DFT results

At the r2SCAN+rVV10 level, C14H15ClN2O [P-1] shows a 2p orbital population per C atom (occupied states) of 2.7, an occupied C 2p band centre relative to the VBM of -5.13 eV, a 1s orbital population per H atom (occupied states) of 0.6, an occupied H 1s band centre relative to the VBM of -5.99 eV, a 2p orbital population per O atom (occupied states) of 4.6 and an occupied O 2p band centre relative to the VBM of -3.85 eV. At the DFT (r2SCAN) level, Ti5GeSb2 [I4/mcm] shows a ΔHf of -0.66 eV/atom. At the DFT (r2SCAN) level, Ga4Zn2Ta [I4/mmm] shows a main component Vzz of the EFG tensor at Ta of 1.63 ×10²¹ V/m², an electric field gradient asymmetry η at the tantalum nucleus of 0.00, a size of the Ta NMR quadrupolar coupling CQ of 125 MHz, a frequency of the uppermost Ta NQR line of 26.8 MHz, a main component Vzz of the EFG tensor at Zn of -5.30 ×10²¹ V/m² and an electric field gradient asymmetry η at the zinc nucleus of 0.55. According to DFT (r2SCAN), Zn2Pd8Hf [C2/m] has a 5d orbital population per Hf atom (occupied states) of 2.6, a centroid of the occupied Hf 5d PDOS (EF = 0) of -3.43 eV, a 4d orbital population per Pd atom (occupied states) of 9.4, a centroid of the occupied Pd 4d PDOS (EF = 0) of -2.94 eV, a 3d orbital population per Zn atom (occupied states) of 10 and a centroid of the occupied Zn 3d PDOS (EF = 0) of -7.25 eV. According to DFT (r2SCAN), RuSc2BiO8 [Cmmm] has a bulk/shear modulus ratio of 2.25, a vl of 6.87 km s⁻¹, a S-wave velocity VS of 3.63 km s⁻¹, a mean sound velocity vm of 4.06 km s⁻¹, a θ_Debye of 525 K and a lower limit of lattice thermal conductivity of 1.5 W/(m·K). At the DFT (r2SCAN) level, AuAg2 [Immm] shows a reflectance at a wavelength of 450 nm of 59 %, a reflectance at a wavelength of 550 nm of 91 %, a reflectance at a wavelength of 633 nm of 93 % and a reflectance at a wavelength of 650 nm of 93 %. At the DFT (r2SCAN) level, Pd4MgSb2 [P4/mmm] shows a Fermi-level density of states of 0.44 per eV per atom. At the DFT (r2SCAN) level, FeCrAs4 [P2/m] shows a N_3d(EF) of Cr in states/(eV·Cr atom) of 1.06, a N_3d(EF) of Fe in states/(eV·Fe atom) of 0.41, a N_4s(EF) of As in states/(eV·As atom) of 0.008 and a N_4p(EF) of As in states/(eV·As atom) of 0.15. At the DFT (r2SCAN) level, RhCu2Sr3O9 [P-3m1] shows a dNN(Cu–O) of 1.90 Å, a dNN(Rh–O) of 1.92 Å and a dNN(Sr–O) of 2.70 Å. According to r2SCAN+rVV10, C12H20O5 [C2] has an electron effective mass at 7° from the normal to the ab plane of 3.6 m_0 and an electron effective mass along [010] of 6.2 m_0. At the hybrid DFT (HSE06) level, Cr2TlRb3Br9 [P-3m1] shows a largest absolute integrated magnetization in any Cr atomic sphere of 3.28 Bohr magnetons. According to DFT (r2SCAN), Mg23Gd6C [Fm-3m] has a plasma energy of 1.77 eV, a root-mean-square Fermi velocity of 2.37 ×10⁵ m/s and a resistivity–mean free path product (ρλ) of 41.4 ×10⁻¹⁶ Ω m². According to DFT (r2SCAN), AmCs3F7 [Cm] has a μ0M of 0.23 T. At the r2SCAN + spin-orbit coupling level, YSrNaBr6 [P-31c] shows a VB spin splitting of 0.00 meV, a valence-band spin-splitting coefficient α of 0.00 eV Å, a conduction-band spin splitting of 0.00 meV and a coefficient α of the linear-in-k spin splitting in the conduction band of 0.00 eV Å. At the DFT (r2SCAN) level, NbGaBa4O8 [P2_1/c] shows a dNN(Ga–O) of 1.83 Å, a dNN(Nb–O) of 1.90 Å and a dNN(Ba–O) of 2.52 Å. According to r2SCAN + spin-orbit coupling, NbOTe4Cl4 [P-1] has a r2SCAN gap with SOC of 0.77 eV. According to hybrid DFT (HSE06), PbLi2TeO6 [R3] has a theoretical minimum vertical gap between the valence and conduction bands of 2.65 eV, a theoretical band gap with SOC of 2.49 eV and a theoretical minimum direct band gap with spin-orbit coupling of 2.65 eV. According to DFT (r2SCAN), HfUK2N4 [P2/m] has a cell volume per atom of 15.8 Å^3/atom. According to DFT (r2SCAN), Ca6EuO17P4 [R-3m] has a 5d orbital population per Eu atom (occupied states) of 0.6, an occupied Eu 5d band centre relative to the VBM of -6.90 eV, a 4f orbital population per Eu atom (occupied states) of 7.0, an occupied Eu 4f band centre relative to the VBM of -0.10 eV, a 3p orbital population per P atom (occupied states) of 1.0 and an occupied P 3p band centre relative to the VBM of -8.91 eV. According to DFT (r2SCAN), Na7O2BrCl2 [I4/mmm] has a basal-plane hole effective mass of 4.0 m_0. At the DFT (r2SCAN) level, VScSb [Pnma] shows a N(EF) including spin-orbit coupling of 0.50 per eV per atom. According to DFT (r2SCAN), GaCo6Fe5 [Immm] (remark: metallic, and in good metals electrons carry most of the heat) has a bulk/shear modulus ratio of 1.73, a vl of 6.51 km s⁻¹, a S-wave velocity VS of 3.72 km s⁻¹, a mean sound velocity vm of 4.13 km s⁻¹, a θ_Debye of 546 K and a lower limit of lattice thermal conductivity of 1.5 W/(m·K). At the r2SCAN+U level, VS3O9 [Cc] shows a conduction-band effective mass at 21° from [101] of 29 m_0. At the DFT (r2SCAN) level, PdMo2Ti3 [P4/mmm] shows a real dielectric function ε1(633 nm) of -4.7 and an ε″(633 nm) of 23.